Simulation summary

1. trigonal FeV2 (#164): BEEF-vdW DOS within ~0.2 eV of E_F 0.601 states/eV per atom